Simulation summary

PBE run on Sn₃Si₅ (space group R3m), (0001) biaxial strain, ε = +1% finished: computed band gap = 0.0 eV
SCAN run on ZrGeO4 (space group Cmmm) finished: mean electron mass = 0.39 electron masses
PBE run on Zn₆SeTe₅ (space group P3̄m1) finished: density of states within about 0.4 eV of the Fermi level = 0.346 states/eV per atom
rev-vdW-DF2 run on ferrous selenide (space group Cmme), at 1 GPa finished: density of states within about 0.4 eV of the Fermi level = 0.665 states/eV per atom, largest spin moment on one atom = 1.315 μB